{"formula": "bare Si0.5Ge0.5(100), with buckled dimers (p(2×2))", "case": "PH3 adsorbed, 1.22 nm² cell", "xc": "r2SCAN+rVV10", "remark": "one random arrangement of the alloy", "closest P···Si contact, P of the molecule to Si of the surface [Å]": 2.29}